Relaxed structures from a DFT study of La on Zr's site next to Nb on Zr's site in ZrO2 (P21/c)

They can include metastable forms, forms that only their symmetry keeps from distorting, and reference structures, such as a clean host or a free molecule. Many lattices were held, and may come from another functional. Learned potentials proposed many of the starting structures, and made any amorphous part.

A supercell with the defect (1 La, 1 Nb, 96 O and 46 Zr atoms, charge +1, net moment 1 μB), relaxed in HSE06:
144
Lattice="-4.2917 -10.4497 -5.2508 4.2917 -10.4497 5.2508 -11.1685 5.2249 5.2802" pbc="T T T"
Zr -3.368 -10.219 -3.709
O -4.954 -9.118 -2.706
O -4.513 -11.803 -2.464
O -4.492 -6.589 -2.501
O -2.637 -14.797 -1.823
O -7.77 -9.552 -1.839
O -2.608 -9.538 -1.839
O -2.693 -4.31 -1.777
Zr -6.057 -10.67 -1.506
Zr -6.075 -5.47 -1.536
Zr -3.825 -13.281 -1.086
Zr -8.97 -8.06 -1.084
Zr -3.823 -8.069 -1.086
O -2.072 -17.44 -0.805
O -7.254 -12.164 -0.785
O -2.129 -12.164 -0.781
O -7.253 -6.959 -0.789
O -12.424 -6.933 -0.766
O -2.119 -6.91 -0.771
O -0.224 -9.177 -0.173
O -5.346 -3.933 -0.172
O -5.386 -14.407 -0.108
O -0.239 -14.393 -0.129
O -10.536 -9.176 -0.099
O -5.363 -9.186 -0.096
O -10.515 -3.951 -0.102
O -0.251 -3.958 -0.121
O -0.105 -19.485 0.011
O -10.083 -6.496 0.141
O -4.938 -6.492 0.122
O -4.923 -11.722 0.153
O -3.058 -13.963 0.812
O -8.196 -8.739 0.803
O -3.02 -8.743 0.8
O -13.265 -3.536 0.82
O -8.191 -3.507 0.817
O -3.12 -3.525 0.788
Zr -1.292 -18.066 1.131
Zr -1.354 -12.879 1.105
Zr -6.494 -12.837 1.116
Zr -11.643 -7.622 1.114
Zr -6.493 -7.628 1.113
Zr -1.355 -7.572 1.071
Zr -11.627 -2.386 1.139
Zr -6.499 -2.376 1.127
Zr -1.357 -2.432 1.138
Zr 0.898 -10.261 1.342
Zr 0.911 -15.453 1.5
Zr -9.391 -5.01 1.54
Zr -4.275 -5.029 1.534
Zr 0.925 -4.995 1.522
Zr -4.241 0.216 1.539
Zr -4.259 -15.436 1.567
Zr -9.392 -10.229 1.55
Zr -4.218 -10.242 1.555
O -2.545 -16.575 1.833
O -7.669 -6.113 1.829
O -2.545 -6.113 1.837
O -7.684 -0.879 1.847
O -2.524 -0.899 1.817
O -7.682 -11.35 1.859
O -2.492 -11.353 1.861
O -12.846 -6.137 1.868
O -0.703 -9.207 2.448
O -0.649 -14.377 2.512
O -5.81 -14.319 2.53
O -10.966 -9.101 2.53
O -5.785 -9.112 2.522
O -10.94 -3.877 2.519
O -5.813 -3.885 2.492
O -0.672 -3.895 2.508
O -5.812 1.347 2.526
O -5.345 -6.578 2.749
O -5.36 -17.015 2.775
O -0.198 -11.953 2.815
O -5.341 -11.786 2.772
O -10.496 -11.738 2.781
O -10.505 -6.57 2.761
O -0.236 -6.589 2.757
O -10.506 -1.334 2.783
O -5.358 -1.335 2.759
O 1.175 -9.557 3.309
O -8.626 -14.772 3.442
O -3.475 -14.776 3.438
O -8.621 -9.553 3.427
O -3.447 -9.564 3.444
O -8.632 -4.345 3.446
O -3.488 -4.325 3.416
O -8.645 0.911 3.437
Zr -12.063 -10.656 3.747
Zr -6.899 -10.657 3.742
Zr -12.088 -5.466 3.726
Zr -6.913 -5.454 3.734
Zr -1.802 -5.424 3.736
Zr -6.925 -0.202 3.739
Zr -6.928 -15.889 3.756
Zr -1.74 -10.716 3.769
Zr -12.049 -0.22 3.76
Nb 0.465 -13.367 4.153
Zr -4.679 -13.277 4.179
Zr -9.769 -13.245 4.182
Zr -9.816 -8.07 4.157
Zr -4.661 -8.062 4.159
Zr -9.807 -2.833 4.152
Zr -4.678 -2.828 4.162
Zr -9.849 2.412 4.167
Zr 0.42 -7.909 4.278
O -8.095 -6.977 4.427
O 2.01 -12.359 4.472
O -2.962 -12.167 4.487
O -8.097 -12.131 4.506
O -2.951 -6.945 4.472
O -8.111 -1.706 4.462
O -6.232 -9.174 5.147
O -6.238 -3.948 5.123
O -1.092 -9.172 5.167
O -10.936 -11.669 5.402
O -5.768 -11.712 5.401
O -0.614 -11.748 5.384
O -10.982 -6.523 5.364
O -5.777 -6.482 5.354
O -0.65 -6.476 5.414
O -10.94 -1.262 5.395
O -5.779 -1.26 5.386
O -10.96 3.898 5.487
O 1.307 -8.78 6.012
O -3.9 -3.51 6.04
O -9.063 -8.752 6.059
O -3.923 -8.718 6.069
O -9.057 -3.506 6.06
O -9.064 1.704 6.064
Zr -7.337 -7.611 6.347
Zr -2.232 -7.617 6.395
Zr -7.331 -2.361 6.355
Zr -5.113 -10.217 6.801
Zr -5.106 -4.997 6.786
O -8.618 -6.133 6.939
O -8.558 -11.338 7.15
O -3.383 -6.098 7.101
O -8.548 -0.895 7.111
O -6.584 -3.767 7.734
O -6.709 -9.126 7.784
O -6.17 -6.616 7.945
La -7.9 -5.328 9.044
